Simulation summary

HSE06 ΔSCF on r2SCAN+rVV10 geometries predicts that a Cl atom (bonded to 2 Zn of the surface) of reacted HCl (split into Cl (on Zn) and H (on O)) on clean amorphous InGaZnO4 (coverage 0.86 per nm²) (remark: its lab check passed, but had no case like this; one small patch, and a learned potential made the glass; other products may be lower) has a Cl 2p3/2 binding energy (referenced to the vacuum level of the adsorbate-free surface, calibrated to one measured line) of 204.58 eV.

r2SCAN ΔSCF on r2SCAN+rVV10 geometries predicts that a Cl atom (bonded to Hf, and to 2 Ru of the surface) of intact adsorbed HfCl4 on Ru(0001)-(2×2) with 0.25 ML of O in hcp sites (coverage 0.99 per nm²) (remark: its lab check passed, but had no case like this) has a Cl 2p3/2 binding energy (referenced to the Fermi level, calibrated to one measured line) of 198.80 eV.